At the r2SCAN+rVV10 on r2SCAN geometries level, decohesion between adjacent (101̄1) planes in Bi (R3̄m) (A7 phase, cleavage across the 2.01 Å interlayer gap) (remark: not checked against measurements; may depend on the slab's thickness) shows a relaxed work of separation (both faces together, in the 1×1 cell) of 1.23 J/m².